Compound; Symmetry; Case; Method; Remark; Result
O6 Pb2 Ru1 Sn1; #123; -; DFT-PBE; -; V/N 13 Å³ per atom
SnPtCo2O4; C2/m; +1.6% biaxial strain in the (001) plane; DFT-PBE; -; density of electronic states g(E) within roughly 0.2 eV on either side of the Fermi level 0.239 states/eV per atom
Mo1 N2 Sr1; #129; at 20 gigapascals; DFT-PBEsol; -; net magnetic moment μ 0.2 Bohr magnetons per atom
Ag2CoSn; Pm; spins ferromagnetic; DFT (LDA); doubtful: it includes the strain energy of another functional's geometry; E_f 0.2 eV atom⁻¹
Cd3ZnO4; P-1; Cm order; DFT-r2SCAN; doubtful: it includes the strain energy of another functional's geometry; energy relative to the C2/m ordering 0.001 meV/atom
As1 Li2 O6 Ta1; #146; -; DFT-PBE; -; harmonic average of the effective mass of holes over crystal directions 2.278 m_0
Al2 As1 N1; #156; -; DFT-PBEsol; -; V/N 16 Å³ per atom
Ge2 Ir1 Ni1; #31; +2% biaxial (001) strain at constant perpendicular cell length; DFT-PBEsol; -; "mean nearest-neighbour (NN) spacing 2.422 Å; shortest Ge nearest-neighbour distance 2.419 Å; maximum first-shell Ge–neighbour separation r_max 2.608 Å"